Relaxed structures from a DFT study of rock-salt MgO with 2 Sc for Mg and 1 Mg vacancy in 16 formula units; lowest arrangement found, stress-free

They can include metastable forms, forms that only their symmetry keeps from distorting, and reference structures, such as a clean host or a free molecule. Many lattices were held, and may come from another functional. Learned potentials proposed many of the starting structures, and made any amorphous part.

A crystal, started in the rock salt structure (Mg13Sc2O16), loosely relaxed in PBEsol with the lattice free:
{"group": "C2", "cell": {"a": 8.443, "b": 12.011, "c": 7.34, "beta": 125.06}, "sites": [["Mg", "2a", 0, 0.0102, 0], ["Mg", "2a", 0, 0.5022, 0], ["Mg", "2a", 0, 0.7489, 0], ["Mg", "4c", 0.121, 0.1248, 0.7529], ["Mg", "4c", 0.127, 0.8742, 0.7467], ["Mg", "4c", 0.1338, 0.6308, 0.7547], ["Mg", "4c", 0.2472, 0.0026, 0.5], ["Mg", "4c", 0.2494, 0.7474, 0.5075], ["O", "2b", 0, 0.0003, 0.5], ["O", "2b", 0, 0.2514, 0.5], ["O", "2b", 0, 0.4982, 0.5], ["O", "2b", 0, 0.751, 0.5], ["O", "4c", 0.1243, 0.6261, 0.2489], ["O", "4c", 0.1271, 0.8755, 0.25], ["O", "4c", 0.1305, 0.3833, 0.2636], ["O", "4c", 0.1324, 0.119, 0.2647], ["O", "4c", 0.238, 0.7519, 0.0009], ["O", "4c", 0.2496, 0.5005, 0], ["Sc", "4c", 0.1239, 0.3723, 0.7621]]}

A crystal, started in the rock salt structure (Mg13Sc2O16), loosely relaxed in PBEsol with the lattice free:
{"group": "Cm", "cell": {"a": 11.996, "b": 8.49, "c": 8.466, "beta": 134.82}, "sites": [["Mg", "2a", 0.0073, 0, 0.7584], ["Mg", "2a", 0.0099, 0, 0.2566], ["Mg", "2a", 0.2476, 0, 0.7446], ["Mg", "2a", 0.2524, 0.5, 0.25], ["Mg", "2a", 0.491, 0, 0.7382], ["Mg", "4b", 0.0094, 0.2452, 0.006], ["Mg", "4b", 0.2468, 0.2472, 0.0037], ["Mg", "4b", 0.2524, 0.2397, 0.4927], ["Mg", "4b", 0.4925, 0.252, 0.4942], ["O", "2a", 0.0008, 0, 0.5004], ["O", "2a", 0.0107, 0.5, 0.5075], ["O", "2a", 0.2473, 0.5, 0.4984], ["O", "2a", 0.2496, 0.5, 0.9971], ["O", "2a", 0.2504, 0, 0.5139], ["O", "2a", 0.2515, 0, 0.986], ["O", "2a", 0.4898, 0.5, 0.9883], ["O", "2a", 0.4998, 0, 0.0011], ["O", "4b", 0.0001, 0.25, 0.7493], ["O", "4b", 0.2499, 0.2519, 0.7498], ["O", "4b", 0.2504, 0.2658, 0.2492], ["O", "4b", 0.4996, 0.2492, 0.2487], ["Sc", "2a", 0.2528, 0.5, 0.7542], ["Sc", "2a", 0.4903, 0, 0.2422]]}

A crystal, started in the rock salt structure (Mg13Sc2O16), loosely relaxed in PBEsol with the lattice free:
{"group": "I4/mmm", "cell": {"a": 8.513, "c": 8.459}, "sites": [["Mg", "2a", 0, 0, 0], ["Mg", "8h", 0.245, 0.245, 0.5], ["Mg", "16n", 0, 0.2388, 0.255], ["O", "4d", 0, 0.5, 0.25], ["O", "4e", 0, 0, 0.2338], ["O", "8f", 0.25, 0.25, 0.25], ["O", "8i", 0, 0.2522, 0], ["O", "8j", 0, 0.2619, 0.5], ["Sc", "4c", 0, 0.5, 0]]}

A crystal, started in the rock salt structure (Mg13Sc2O16), loosely relaxed in PBEsol with the lattice free:
{"group": "Cm", "cell": {"a": 8.447, "b": 12.025, "c": 7.341, "beta": 125.11}, "sites": [["Mg", "2a", 0.2547, 0, 0.7553], ["Mg", "2a", 0.495, 0, 0.2507], ["Mg", "2a", 0.495, 0.5, 0.2341], ["Mg", "4b", 0.1212, 0.1233, 0.0044], ["Mg", "4b", 0.1261, 0.3788, 0.9901], ["Mg", "4b", 0.2535, 0.2537, 0.7596], ["Mg", "4b", 0.3833, 0.1191, 0.5078], ["Mg", "4b", 0.4977, 0.2499, 0.2474], ["O", "2a", 0.0103, 0, 0.7466], ["O", "2a", 0.2502, 0, 0.2517], ["O", "2a", 0.2506, 0.5, 0.2538], ["O", "2a", 0.4866, 0, 0.7506], ["O", "4b", 0.1198, 0.3677, 0.487], ["O", "4b", 0.123, 0.1255, 0.5021], ["O", "4b", 0.252, 0.2507, 0.2545], ["O", "4b", 0.3741, 0.1246, 0.0015], ["O", "4b", 0.3827, 0.3677, 0.0156], ["O", "4b", 0.4998, 0.2502, 0.7516], ["Sc", "4b", 0.3715, 0.3738, 0.506]]}

A crystal, started in the rock salt structure (Mg13Sc2O16), loosely relaxed in PBEsol with the lattice free:
{"group": "Fmmm", "cell": {"a": 8.52, "b": 11.949, "c": 11.965}, "sites": [["Mg", "4b", 0, 0, 0.5], ["Mg", "8c", 0, 0.25, 0.25], ["Mg", "8i", 0, 0, 0.2448], ["Mg", "32p", 0.2476, 0.12, 0.125], ["O", "8d", 0.25, 0, 0.25], ["O", "8e", 0.25, 0.25, 0], ["O", "8f", 0.25, 0.25, 0.25], ["O", "8g", 0.2343, 0, 0.5], ["O", "16m", 0, 0.1264, 0.3755], ["O", "16m", 0, 0.132, 0.1306], ["Sc", "8h", 0, 0.2423, 0]]}

A crystal, started in the rock salt structure (Mg13Sc2O16), relaxed in PBEsol with the lattice free:
{"group": "Fmm2", "cell": {"a": 8.53, "b": 11.977, "c": 11.969}, "sites": [["Mg", "4a", 0, 0, 0.239], ["Mg", "8c", 0, 0.2418, 0.9997], ["Mg", "8c", 0, 0.2482, 0.2486], ["Mg", "16e", 0.2396, 0.1248, 0.1214], ["Mg", "16e", 0.2473, 0.1261, 0.8758], ["O", "8b", 0.25, 0.25, 0.2492], ["O", "8b", 0.25, 0.25, 0.4987], ["O", "8c", 0, 0.1229, 0.6242], ["O", "8c", 0, 0.1249, 0.3745], ["O", "8c", 0, 0.1316, 0.8659], ["O", "8c", 0, 0.1323, 0.1308], ["O", "8d", 0.2381, 0, 0.4982], ["O", "8d", 0.2487, 0, 0.7493], ["Sc", "4a", 0, 0, 0.4968], ["Sc", "4a", 0, 0, 0.7586]]}

A crystal, started in the rock salt structure (Mg13Sc2O16), relaxed in r2SCAN+rVV10 with the lattice free:
{"group": "Fmm2", "cell": {"a": 8.492, "b": 11.931, "c": 11.916}, "sites": [["Mg", "4a", 0, 0, 0.2387], ["Mg", "8c", 0, 0.2417, 0.9998], ["Mg", "8c", 0, 0.248, 0.2486], ["Mg", "16e", 0.2391, 0.1249, 0.1214], ["Mg", "16e", 0.2472, 0.1264, 0.8759], ["O", "8b", 0.25, 0.25, 0.2491], ["O", "8b", 0.25, 0.25, 0.4988], ["O", "8c", 0, 0.1238, 0.6243], ["O", "8c", 0, 0.1253, 0.3741], ["O", "8c", 0, 0.1322, 0.1307], ["O", "8c", 0, 0.1323, 0.8664], ["O", "8d", 0.2391, 0, 0.4982], ["O", "8d", 0.2496, 0, 0.7493], ["Sc", "4a", 0, 0, 0.4966], ["Sc", "4a", 0, 0, 0.7591]]}

A crystal, started in the rock salt structure (Mg13Sc2O16), relaxed in LDA with the lattice free:
{"group": "Fmm2", "cell": {"a": 8.43, "b": 11.846, "c": 11.835}, "sites": [["Mg", "4a", 0, 0, 0.239], ["Mg", "8c", 0, 0.242, 0.9997], ["Mg", "8c", 0, 0.2481, 0.2486], ["Mg", "16e", 0.2395, 0.1248, 0.1214], ["Mg", "16e", 0.2471, 0.1262, 0.8759], ["O", "8b", 0.25, 0.25, 0.2491], ["O", "8b", 0.25, 0.25, 0.4988], ["O", "8c", 0, 0.1233, 0.6242], ["O", "8c", 0, 0.1251, 0.3743], ["O", "8c", 0, 0.1319, 0.8662], ["O", "8c", 0, 0.1322, 0.1307], ["O", "8d", 0.2389, 0, 0.4982], ["O", "8d", 0.2492, 0, 0.7493], ["Sc", "4a", 0, 0, 0.4967], ["Sc", "4a", 0, 0, 0.7588]]}
